Calculations on BaTiMnAs2O (Pmmm) with AM05+SOC yield a density of states within about 0.2 eV of the Fermi energy of 0.576 states/eV per atom, a maximum site-projected spin moment of 3.253 μ_B and a maximum absolute m_orb over all atomic sites of 0.029 μ_B. Calculations on ScIrRh6 (Fm-3m) with v2-sregTM yield a density of states within about 0.2 eV of the Fermi energy of 0.902 states/eV per atom. Calculations on CuAl7 (Pmmm) (fixed AgAl7 cell) with r²SCAN+SOC yield a density of states within about 0.2 eV of the Fermi energy of 0.370 states/eV per atom. Calculations on Ta3NbVN5 (P3m1) with LDA yield a density of states within about 0.2 eV of the Fermi energy of 0.086 states/eV per atom. Calculations on MoGe (P4/nmm) with PBEsol yield a density of states within about 0.2 eV of the Fermi energy of 0.307 states/eV per atom, a mean Fermi velocity ⟨v_F⟩ of 4.422 10⁵ m/s, a Drude plasma energy ħω_p averaged over directions of 3.470 eV, an in-plane Drude plasma frequency of 3.626 eV, a directionally averaged resistivity–mean free path product of 22.24 10⁻¹⁶ Ω m² and a product of resistivity and electron mean free path in the ab plane of 20.19 10⁻¹⁶ Ω m². With OFR2, we obtain for WSi (P4/nmm) (under uniaxial strain of +2% in the [100] direction, other dimensions fixed) a density of states within about 0.2 eV of the Fermi energy of 0.263 states/eV per atom, a mean Fermi velocity ⟨v_F⟩ of 4.482 10⁵ m/s, an energy relative to the unstrained structure of 6.259 meV per atom and a uniaxial normal stress (compression negative) of 7.246 GPa. Calculations on Ni5PdCu2 (I4/mmm) with LDA yield a density of states within about 0.2 eV of the Fermi energy of 1.309 states/eV per atom, a spin polarization P close to the Fermi level of -45.34 % and a maximum site-projected spin moment of 0.535 μ_B. With optB88-vdW, we obtain for stannous telluride (Cmcm) a density of states within about 0.2 eV of the Fermi energy of 0.255 states/eV per atom and a mean Fermi velocity ⟨v_F⟩ of 5.289 10⁵ m/s. With PBEsol, we obtain for La3Bi2S (Immm) a density of states within about 0.2 eV of the Fermi energy of 0.402 states/eV per atom, a Voigt–Reuss–Hill shear modulus of 31.88 GPa, an isotropic Young's modulus in the Voigt–Reuss–Hill (VRH) scheme of 81.39 GPa, a Voigt-Reuss-Hill Poisson ratio ν_VRH of 0.277, a longitudinal wave velocity of the polycrystalline aggregate of 3.689 km s⁻¹ and a transverse sound velocity v_t of the polycrystalline aggregate of 2.050 km s⁻¹. Calculations on WSnS2Se2 (R3m) with r²SCAN+rVV10 yield a density of states within about 0.2 eV of the Fermi energy of 0.147 states/eV per atom. Calculations on FeIn (Pm-3m) with mTASK yield a density of states within about 0.2 eV of the Fermi energy of 0.923 states/eV per atom, a mean Fermi velocity ⟨v_F⟩ of 3.819 10⁵ m/s, a spin polarization P close to the Fermi level of -79.59 % and a maximum site-projected spin moment of 2.871 μ_B. With HSE06, we obtain for InSn (I41/amd) a density of states within about 0.2 eV of the Fermi energy of 0.469 states/eV per atom and a mean Fermi velocity ⟨v_F⟩ of 11.35 10⁵ m/s.